Within transition-state theory on ωB97M-V//r2SCAN+rVV10, the reaction O-H* + Hf(OtBu)4 → O-Hf(OtBu)3* + tBuOH (Hf(OtBu)4 = tetrakis(tert-butoxo)hafnium) at a full inhibitor layer of acetic acid (bound by AcOH + OH* → C2H3O2* + H2O; 3.4 per nm²), less one molecule per cell, on amorphous SiO2 with 4.1 OH per nm² (1.45 nm² cell, gas at 10 Pa) (remark: not checked against measurements; an unconfirmed saddle; one patch of a glass that a learned potential made; the separated products may be too high; the slab has a lower form; with estimated vibrations) is found to have a log10 of the net rate per site in s⁻¹ at 150 °C, for this reaction in the absence of competing ones of 4.0, a log10 of the net rate per site in s⁻¹ at 250 °C, for this reaction in the absence of competing ones of 2.9 and a log10 of the net rate per site in s⁻¹ at 350 °C, for this reaction in the absence of competing ones of 1.4.